Calculated properties

compound, space group, system, functional, a [Å], c-axis lattice parameter [Å], mean dopant–neighbour distance over the 6 closest atoms [Å], atomic volume change ΔΩ/Ω0 [%]
Sc3In2AlN6, "P-3m1, No. 164", "point defect O_N (site 3 of 3), 1 in 18", r2SCAN, 3.189, 15.48, 2.286, 0.168